At the r2SCAN-D4/SMD//B3LYP-D4 level, the aqueous cleavage of the Si-N bond of SiF-NH at a corner of the cage Si4(NH)6, whose other corners bear H (a cluster model of silicon nitride) by HF with H3O⁺ (3 further explicit waters, etchant at 1 mol/L, its parts already together, an alternative to the lowest path found, associative path) (remark: this method missed its lab check; ωB97M-V's Si-N barriers are far below those from measured etch rates) shows a largest free energy barrier at 25 °C measured from the reactants or any preceding minimum of 23.3 kJ/mol. According to PBE0-D3(BJ)/SMD//B3LYP-D4, the reaction in which aqueous H2O2 oxidizes the silicon–silicon bond of the SiH2(OH)-Si(GeH3)3 cluster model for SiGe (3 further explicit waters, etchant at 1 mol/L, a second alternative to the lowest path found, multistep oxidation) (remark: this method missed its lab check) has a largest free energy barrier at 25 °C measured from the reactants or any preceding minimum of 86.5 kJ/mol. At the ωB97M-V/SMD//B3LYP-D4 level, Si-Si scission by H2O(l) (Si model cluster: SiH2(OH)-Si(SiH3)3) (microsolvated by 3 additional waters, in pure water, direct adduct-free channel) (remark: this method missed its lab check) shows a largest free energy barrier at 25 °C measured from the reactants or any preceding minimum of 71.5 kJ/mol and a log₁₀(k_TST/s⁻¹) per bond (pure H₂O, 25 °C) of 0.3. According to r2SCAN-D4/SMD//B3LYP-D4, the aqueous reaction Si(NH2)3-NHSiF3 + F⁻ (Si–N cleavage, SiN_x cluster model) (3 additional explicit water molecules, 1 M etchant, associative mechanism) (remark: this method missed its lab check; ωB97M-V's Si-N barriers are far below those from measured etch rates) has a largest free energy barrier at 25 °C measured from the reactants or any preceding minimum of 70.6 kJ/mol and a log10 of the reaction rate per bond in 1/s from the Eyring equation at 25 °C with 1 M etchant of 0.4. At the PBE0-D3(BJ)/SMD//B3LYP-D4 level, the aqueous oxidation of the Si-H bond of Si(SiH3)(PH2)(OH)-H (a cluster model of silicon with phosphorus) by H2O2 (3 further explicit waters, etchant at 1 mol/L, an alternative to the lowest path found, multistep oxidation) (remark: this method missed its lab check) shows a largest free energy barrier at 25 °C measured from the reactants or any preceding minimum of 107.8 kJ/mol. At the DLPNO-CCSD(T)/CBS//B3LYP-D4 plus ωB97M-V/SMD solvation level, Si–O bond rupture on acid hydrolysis of SiF3-OH with H3O⁺ in aqueous medium (3 additional explicit water molecules, 1 M etchant, associative mechanism) (remark: this method missed its lab check; probably too high, as the hydronium must stay beside the bond) shows a largest free energy barrier at 25 °C measured from the reactants or any preceding minimum of 82.4 kJ/mol and a log10 of the reaction rate per bond in 1/s from the Eyring equation at 25 °C with 1 M etchant of -1.6. According to PBE0-D3(BJ)/SMD//B3LYP-D4, the aqueous cleavage of the Si-N bond of Si(NH2)3-NHCH3 (a cluster model of SiCN) by HF2⁻ (3 further explicit waters, etchant at 1 mol/L, associative path) (remark: this method missed its lab check; ωB97M-V's Si-N barriers are far below those from measured etch rates) has a largest free energy barrier at 25 °C measured from the reactants or any preceding minimum of 31.0 kJ/mol and a log10 of the reaction rate per bond in 1/s from the Eyring equation at 25 °C with 1 M etchant of 7.4. According to LC-ωPBE-D3(BJ)/SMD//B3LYP-D4, Ge–Si bond cleavage in GeHF2-SiH3 (a cluster model of SiGe) by HF in aqueous solution (3 extra explicit H2O, [etchant] = 1 M, direct route, no adduct) (remark: this method missed its lab check; ωB97M-V's barriers for Ge and SiGe are far above those from measured etch rates) has a largest free energy barrier at 25 °C measured from the reactants or any preceding minimum of 188.6 kJ/mol and a log10 of the reaction rate per bond in 1/s from the Eyring equation at 25 °C with 1 M etchant of -20.2. According to ωB97M-V/C-PCM//B3LYP-D4, the reaction in which H2O2 in water oxidizes the germanium–silicon bond of the SiGe model cluster Ge(GeH3)(SiH3)(OH)-SiH3 (with 3 more explicit water molecules and 1 mol dm⁻³ etchant, oxidation in more than one step, not the most favourable route found) (remark: this method missed its lab check; rough, as a constrained structure stands in for a saddle; ωB97M-V's barriers for Ge and SiGe are far above those from measured etch rates) has a largest free energy barrier at 25 °C measured from the reactants or any preceding minimum of 100.0 kJ/mol. According to r2SCAN-D4/SMD//B3LYP-D4, the rupture of the Si–Cl bond in Si(OH)3-Cl on reaction with F⁻ in aqueous medium (3 additional explicit water molecules, 1 M etchant, associative mechanism) (remark: this method missed its lab check) has a largest free energy barrier at 25 °C measured from the reactants or any preceding minimum of 24.4 kJ/mol and a log10 of the reaction rate per bond in 1/s from the Eyring equation at 25 °C with 1 M etchant of 8.5. According to PBE0-D3(BJ)/SMD//B3LYP-D4, the aqueous cleavage of the Si-Si bond of Si(OSiH3)2(SiH3)-SiH3 (a cluster model of silicon under its native oxide) by F⁻ (3 additional explicit water molecules, 1 M etchant, associative mechanism) (remark: this method missed its lab check; rough, as its top isn't a saddle) has a largest free energy barrier at 25 °C measured from the reactants or any preceding minimum of 73.9 kJ/mol and a log10 of the reaction rate per bond in 1/s from the Eyring equation at 25 °C with 1 M etchant of -0.2. According to ωB97M-V/SMD//B3LYP-D4, the aqueous oxidation of the Si-Ge bond of Si(GeH3)(OH)2-GeH3 (a cluster model of SiGe) by H2O2 (3 further explicit waters, etchant at 1 mol/L, multistep oxidation) (remark: this method missed its lab check; ωB97M-V's barriers for Ge and SiGe are far above those from measured etch rates) has a largest free energy barrier at 25 °C measured from the reactants or any preceding minimum of 99.2 kJ/mol, a log10 of the reaction rate per bond in 1/s from the Eyring equation at 25 °C with 1 M etchant of -4.6 and a log_10 of the per-bond second-order Eyring rate constant (M⁻¹ s⁻¹) at 25 °C in the dilute limit of -4.6.